At the HSE06 (relaxed in HSE06) level, self-trapped holes (a peroxide at charge +2) in amorphous Ga-Zn oxide (Ga:Zn = 1:2) (remark: a learned potential made the glass; not checked against measurements, and a related check on crystals missed) shows a standard deviation over sites at the top of the valence band of the effective correlation energy U of 0.55 eV.